Simulation summary

| Compound | System | Theory | Remark | per-cell infrared absorption intensity for light polarized normal to the surface [km/mol] |
|---|---|---|---|---|
| (101)-oriented alpha-cristobalite SiO$_2$ with 4.9 Q3 Si-OH surface sites per nm² | band of the bend of OH bonded to Hf and Si (mixed with the torsion of OH bonded to B; the lower in wavenumber of 2 such; one mode per cell) at the reacting site after the step B-O-H* + Hf(NMe2)4 → B-O-Hf(NMe2)3* + HNMe2 (earlier: BCl3 binds at O-H and loses Cl as HCl, then H2O replaces the grafted group's Cl with OH, releasing HCl (twice)), simulation cell of 1.6 nm² | rev-vdW-DF2 | not checked against measurements; the product may have lower forms; less sure, as it couples to atoms that were held | 30 |